Crystal & Symmetry & Method & Volume [Å³/atom] \\
\hline
Y$_2$Cu$_3$Zn & Fmmm & r²SCAN & 19 \\
Be$_3$Mn$_4$Ge$_3$O$_{12}$S & P-43n & r2SCAN+U & 13 \\
tricopper silicide & Cmmm & r²SCAN & 12 \\
Zr6AuSn2 & P-62m & r²SCAN & 22 \\